Computed values

compound	space group	case	method	remark	isotropic component of the tin-119 hyperfine tensor [MHz]	anisotropic part (A∥ − a)/2 of the ¹¹⁹Sn hyperfine interaction [MHz]
rutile O2Sn	P4_2/mnm	fluorine–zinc complex (F_{O}–Zn_{Sn}), charge 0, spin 1/2, about Cs symmetry, nucleus: Sn with 6 O at 2.01 to 2.14 Å, 2.14 Å from the atom with the most spin	DD-PBE0 on HSE06 geometries	the isotropic part lacks core polarization	143	5.55